{"formula": "K2NiF4-type Ca2O4Si", "case": "neutral vacant silicon site (Vac_Si), under silicon-rich conditions", "xc": "DFT-r2SCAN", "ΔEf [eV]": 13.3}
{"formula": "CsCl-type RuSi", "sg": "Pm-3m", "case": "neutral vacant ruthenium site (Vac_Ru), under ruthenium-rich conditions", "xc": "DFT-r2SCAN", "ΔEf [eV]": 2.1}
{"formula": "alpha-PtTi", "case": "neutral vacant platinum site (Vac_Pt), under platinum-rich conditions", "xc": "DFT-r2SCAN", "remark": "Another defect let the crystal relax to a form that is 4 meV per atom lower, so the crystal may be unstable, though in a metal so small a gain may come from the sampling of k-points", "ΔEf [eV]": 3.2}
{"formula": "C6Ta5V", "sg": "C2/m", "case": "neutral vacant vanadium site (Va_V), under vanadium-rich conditions", "xc": "DFT-r2SCAN", "ΔEf [eV]": 3.4}
{"formula": "Y4Al2O9", "sg": "P21/c", "case": "neutral Al vacancy, site 4e at 0.22 0.18 0.63, Al-rich", "xc": "DFT-r2SCAN", "ΔEf [eV]": 11.1}
{"formula": "YRuO3", "sg": "Pnma", "case": "neutral O vacancy, site 8d at 0.19 0.56 0.68, O-rich", "xc": "DFT-r2SCAN", "ΔEf [eV]": 4.5}
{"formula": "α-Cu3V2O8", "sg": "P-1", "case": "neutral V vacancy, V-rich", "xc": "DFT-r2SCAN", "ΔEf [eV]": 11.7}
{"formula": "Nb3Si2", "sg": "P4/mbm", "case": "neutral vacant silicon site (Vac_Si), under silicon-rich conditions", "xc": "DFT-r2SCAN", "ΔEf [eV]": 2.3}
{"formula": "La4NS3Cl3", "sg": "P63mc", "case": "neutral La vacancy, site 6c at 0.2 0.8 0.46, La-rich", "xc": "DFT-r2SCAN", "ΔEf [eV]": 7.9}
{"formula": "Ag2La2O5", "sg": "C2/m", "case": "neutral vacant oxygen site (Vac_O), Wyckoff 4i, x = 0.41, y = 0, z = 0.62, oxygen-rich growth", "xc": "DFT-r2SCAN", "ΔEf [eV]": 1.0}
{"formula": "O6Sn3W", "sg": "C2/c", "case": "neutral vacant tin site (Vac_Sn), 8f (0.17, 0.15, 0.88), under tin-rich growth conditions", "xc": "r²SCAN+rVV10", "ΔEf [eV]": 2.0}
{"formula": "eta-Al2NNiTi3", "case": "neutral vacant titanium site (Vac_Ti), under titanium-rich conditions", "xc": "DFT-r2SCAN", "ΔEf [eV]": 4.0}
{"formula": "CoSi2", "sg": "Cmce", "case": "neutral vacant silicon site (Vac_Si), 8f (0, 0.16, 0.34), under silicon-rich growth conditions", "xc": "DFT-r2SCAN", "ΔEf [eV]": 2.2}
{"formula": "ordered Mg0.5Zn0.5Se", "sg": "Pmn21", "case": "neutral vacant selenium site (Vac_Se), Wyckoff position 2a at (0, 0.38, 0.26), Se-rich limit", "xc": "r²SCAN+rVV10", "ΔEf [eV]": 4.0}
{"formula": "Mn4TaW", "sg": "P-3m1", "case": "neutral vacant manganese site (Vac_Mn), Wyckoff 6i, x = 0.17, y = 0.83, z = 0.75, manganese-rich growth", "xc": "DFT-r2SCAN", "ΔEf [eV]": 2.2}
{"formula": "MoO6TeZn", "sg": "P21212", "case": "neutral vacant molybdenum site (Vac_Mo), under molybdenum-rich conditions", "xc": "r²SCAN+rVV10", "ΔEf [eV]": 10.6}
{"formula": "BaSb2", "sg": "P21/m", "case": "neutral vacant barium site (Vac_Ba), under barium-rich conditions", "xc": "r²SCAN+rVV10", "ΔEf [eV]": 3.6}
{"formula": "Sr2ZnGe2OS6", "sg": "P-421m", "case": "neutral Ge vacancy, Ge-rich", "xc": "DFT-r2SCAN", "ΔEf [eV]": 3.1}
{"formula": "ClMn2O4P", "sg": "Pna21", "case": "neutral vacant chlorine site (Vac_Cl), under chlorine-rich conditions", "xc": "r²SCAN+U", "ΔEf [eV]": 4.4}
{"formula": "B19 MoPt", "case": "neutral vacant molybdenum site (Vac_Mo), under molybdenum-rich conditions", "xc": "DFT-r2SCAN", "ΔEf [eV]": 1.8}
{"formula": "CuGeO3", "sg": "R-3", "case": "neutral vacant oxygen site (Vac_O), 18f (0.07, 0.18, 0.4), under oxygen-rich growth conditions", "xc": "DFT-r2SCAN", "ΔEf [eV]": 3.4}
{"formula": "CoS3U", "sg": "Pnma", "case": "neutral vacant uranium site (Vac_U), under uranium-rich conditions", "xc": "DFT-r2SCAN", "ΔEf [eV]": 6.6}
{"formula": "AlC4Ti3", "sg": "Pm-3m", "case": "neutral vacant carbon site (Vac_C), Wyck. 3d, frac. coords [0.5, 0, 0], C-rich regime", "xc": "DFT-r2SCAN", "ΔEf [eV]": -1.7}
{"formula": "Nb4Fe2N", "sg": "Fd-3m", "case": "neutral N vacancy, N-rich", "xc": "DFT-r2SCAN", "ΔEf [eV]": 4.4}
{"formula": "BaO6Ta2", "sg": "Pbam", "case": "neutral vacant oxygen site (Vac_O), Wyckoff site 4h, x = 0.2, y = 0.54, z = 0.5, oxygen-rich growth", "xc": "DFT-r2SCAN", "ΔEf [eV]": 6.1}
{"formula": "AlB4Tm", "sg": "Pbam", "case": "neutral vacant aluminum site (Vac_Al), under aluminum-rich conditions", "xc": "DFT-r2SCAN", "ΔEf [eV]": 0.9}
{"formula": "ordered Ba0.5Sr0.5Zn2", "sg": "Immm", "case": "neutral vacant strontium site (Vac_Sr), under strontium-rich conditions", "xc": "DFT-r2SCAN", "ΔEf [eV]": 2.6}
{"formula": "Co5Y8", "sg": "P21/c", "case": "neutral vacant yttrium site (Vac_Y), 4e (0.48, 0.68, 0.82), Y-rich environment", "xc": "DFT-r2SCAN", "ΔEf [eV]": 1.7}
{"formula": "rock-salt HoTe", "sg": "Fm-3m", "case": "neutral Te vacancy, Te-rich", "xc": "r²SCAN+rVV10", "ΔEf [eV]": 3.0}
{"formula": "B6Ba", "sg": "Pm-3m", "case": "neutral vacant barium site (Vac_Ba), under barium-rich conditions", "xc": "DFT-r2SCAN", "ΔEf [eV]": 6.1}
{"formula": "SrBi2O4", "sg": "C2/m", "case": "neutral O vacancy, site 4i at 0.21 0 0.85, O-rich", "xc": "r²SCAN+rVV10", "ΔEf [eV]": 3.6}
{"formula": "FeNi4Ti5", "sg": "P4/mmm", "case": "neutral vacant iron site (Vac_Fe), under iron-rich conditions", "xc": "DFT-r2SCAN", "remark": "Another defect let the crystal relax to a form that is 6 meV per atom lower, so the crystal may be unstable, though in a metal so small a gain may come from the sampling of k-points", "ΔEf [eV]": 1.0}